DFT results

- In2GaAs2Sb in I-4m2, #119: PBEsol Hill shear modulus 25.97 GPa, aggregate Young's modulus Y (VRH) 67.03 GPa, second-order elastic constant C11 92.29 GPa, second-order elastic constant C12 26.03 GPa, second-order elastic constant C13 41.56 GPa, second-order elastic constant C33 76.93 GPa